Simulation summary

CdAs2 [I4122], neutral As-on-Cd antisite, 24-atom cell, Cd-rich by PET-OMat-S+D3(BJ) (machine-learned potential) → formation energy E_f 1.3 eV
Mg3Sb2 [P-3m1], neutral interstitial Li (Li(i)), 45-atom simulation cell, Mg-rich chemical potentials by DFT-PBEsol → formation energy E_f -0.2 eV
Mg2GeSiO6 [R3], neutral Mg-on-Ge antisite, 40-atom cell, from the pure elements by DFT-PBEsol (remark: doubtful: it includes the strain energy of another functional's geometry) → formation energy E_f 2.8 eV
Ni3PtSi4 [Pm], neutral Pt-on-Ni antisite (site 2 of 3), 32-atom cell, from the pure elements by DFT-r2SCAN → formation energy E_f -0.3 eV